First-principles data

[HISS] V_Si near the interface of SiO2 on polar 4H-SiC surfaces (interface model 4), 1.3 Å into the 4H-SiC from interface 2, the C face, (000-1), of 4H-SiC against SiO2, at a site bonded to 4 C, Fermi level at the VBM of 4H-SiC, against Si (remark: one site in one model; the defect moves or rebonds away from this site; not checked against measurements): formation energy (charge -1) = 7.18 eV, formation energy (charge -2) = 11.18 eV
[r²SCAN+rVV10//rev-vdW-DF2] Ni(dmap) adsorbed on Al-terminated NiAl(100), dmap: 1-dimethylamino-2-propoxide (remark: the same calculation in rev-vdW-DF2 missed its lab check): formation energy (against Ni(s), CH4(g), H2O(g), NH3(g) and H2(g)) = 1.95 eV
[HSE06] interstitial H near the interface of HfO2/SiO2 on Si(001) (model 2), 0.6 Å into the Si from interface 4, the lower (001) face of Si against SiO2, bonded to 1 O at charge +1, bonded to 1 Hf + 1 Si at charge -1, Fermi level at the VBM of Si, against H2 molecules (remark: one site in one model; not checked against measurements): formation energy (charge 0) = 1.53 eV
[RPBE//rev-vdW-DF2] OOH/Ir(111) (methylcyclopentadienyl precoverage 1.9 nm⁻²), cell cross-section 1.61 nm^2 (remark: the same calculation in rev-vdW-DF2 missed its lab check on clean surfaces; an adsorbed state may be short-lived): formation energy (against H2O(g) and H2(g)) = 3.72 eV
[HSE06] Zn replacing Al near the interface of an amorphous Al2O3 layer on amorphous InGa3Zn2O8, 0.2 Å into the amorphous Al2O3 from interface 2, at a site bonded to 4 O, Fermi level at the VBM of amorphous InGa3Zn2O8, against hcp Zn and fcc Al (remark: one site in one model; a hybrid's energy for a metal is a doubtful reference; not checked against measurements): formation energy (charge +1) = 4.05 eV, formation energy (charge 0) = 5.61 eV, formation energy (charge -1) = 7.00 eV
[RPBE//rev-vdW-DF2] atomic N adsorbed on Sc/Si-terminated ScSi(010) (axes c < a < b) (remark: the same calculation in rev-vdW-DF2 missed its lab check; a site beneath the surface is lower): formation energy (against NH3(g) and H2(g)) = 0.30 eV
[HISS] interstitial O in amorphous InGaZnO4 of low density (5.53 g/cm³), at a site where it rests at charge 0 as a peroxide ion, with O bonded to Zn at 1.89 Å, In at 2.10 Å, and O bonded to Ga at 1.88 Å, Zn at 2.13 Å, Fermi level at the conduction band minimum, against ½O2 (remark: a learned potential made the glass; not checked against measurements, and a related check on crystals missed; a single hole may be bound too weakly; one site in one model): formation energy (charge -1) = -0.07 eV
[optB88-vdW//rev-vdW-DF2] CH3O adsorbed on Ru(0001) with an Cl precoverage of 5.9 nm⁻², cell cross-section 1.02 nm^2 (remark: the same calculation in rev-vdW-DF2 missed its lab check on clean surfaces): formation energy (against CH4(g), H2O(g) and H2(g)) = 0.60 eV, change in adsorption energy from the clean surface (positive if weaker) = 0.32 eV